DFT results

The band of the torsion of OH bonded to Si (one mode per cell) at the reacting site after the step O-HfCl(OH)2* + H2O → O-Hf(OH)3* + HCl (earlier: HfCl4 binds at O-H and loses Cl as HCl, then H2O replaces the grafted group's Cl with OH, releasing HCl (twice)) on Q³ α-cristobalite SiO2(101) surface (4.9 SiOH nm⁻²) (supercell cross-section 1.6 nm²) was studied in rev-vdW-DF2 (remark: not checked against measurements; the product may have lower forms), where its IR intensity per cell with the field normal to the surface equals 26 km/mol.